DD-r²SCAN run on baddeleyite-type HfO2, bromine replacing oxygen, O site type: 3 × Hf at mean 2.08 Å, spin polarization 0 μB at q = +5 and 1 μB at q = +4 (remark: it has rearranged away from the named sites; a lower electronic state was found; one charge is never the lowest (negative U); an unsure charge correction; such values missed their lab check) finished: luminescence band width at 0 K for capture of an electron by the defect with charge +5 = 0.73 eV